Within HSE06+D3(BJ), I4BrCl in C2 (remark: doubtful: it includes the strain energy of another functional's geometry) is found to have a formation energy referenced to the C2 phases of I2Br and I2Cl of 3.392 meV atom⁻¹.